Calculated properties

crystal, symmetry, method, CBM effective mass [m_e]
Ca3ZnF8, Cmmm, PBE, 0.67
orthorhombic Ge₂SnSiO₈, Pmmm, r2SCAN, 0.27